{"compound": "Pt₄S₃Se₃Te₂", "space_group": "#156", "method": "rVV10", "electronic DOS in a window of about ±0.4 eV centered on the Fermi energy [states/eV per atom]": 0.580}
{"compound": "VCoSi (vanadium cobalt silicide)", "space_group": "#62", "method": "LAK", "remark": "doubtful: the average over energy may be far from the value at the Fermi level itself, and can even change the other way", "electronic DOS in a window of about ±0.4 eV centered on the Fermi energy [states/eV per atom]": 0.566}
{"compound": "CdMn₅Se₆ (cadmium manganese selenide)", "space_group": "#12", "method": "DFT (LDA)", "remark": "not the ground state", "electronic DOS in a window of about ±0.4 eV centered on the Fermi energy [states/eV per atom]": 0.695, "spin polarization around the Fermi energy [%]": -5.11, "maximum spin magnetic moment on a single atom [μ_B]": 3.958}
{"compound": "intermetallic Tl₅Bi₃", "space_group": "#140", "method": "DFT (LDA)", "electronic DOS in a window of about ±0.4 eV centered on the Fermi energy [states/eV per atom]": 0.520}
{"compound": "ZrTi₃V₂N₆ (zirconium titanium vanadium nitride)", "space_group": "#25", "method": "WC", "electronic DOS in a window of about ±0.4 eV centered on the Fermi energy [states/eV per atom]": 0.576}
{"compound": "Pt₇NiGe₂Si₆", "space_group": "#6", "method": "PW91", "electronic DOS in a window of about ±0.4 eV centered on the Fermi energy [states/eV per atom]": 0.263}
{"compound": "In3Al3N4Sb2", "space_group": "P3m1", "method": "rev-vdW-DF2", "electronic DOS in a window of about ±0.4 eV centered on the Fermi energy [states/eV per atom]": 0.201}
{"compound": "SnTeClI", "space_group": "#8", "method": "PBE+D3", "electronic DOS in a window of about ±0.4 eV centered on the Fermi energy [states/eV per atom]": 0.217}
{"compound": "ZrTi₃Nb₂N₆ (zirconium titanium niobium nitride)", "space_group": "#123", "system": "uniaxial strain ∥ [100]: +4.5%", "method": "DFT-PBEsol", "electronic DOS in a window of about ±0.4 eV centered on the Fermi energy [states/eV per atom]": 0.453, "energy relative to the unstrained structure [meV atom⁻¹]": 23.96, "uniaxial stress (tension positive) [GPa]": 16.67}
{"compound": "Zr₂CN", "space_group": "#2", "method": "LDA (VWN)", "electronic DOS in a window of about ±0.4 eV centered on the Fermi energy [states/eV per atom]": 0.266}
{"compound": "intermetallic TiIr₃Al₈", "space_group": "#65", "method": "DFT-PBEsol", "electronic DOS in a window of about ±0.4 eV centered on the Fermi energy [states/eV per atom]": 0.371}
{"compound": "SnGeSi5C5", "space_group": "Cm", "system": "+2% biaxial strain in the (001) plane", "method": "optB86b-vdW", "electronic DOS in a window of about ±0.4 eV centered on the Fermi energy [states/eV per atom]": 0.160}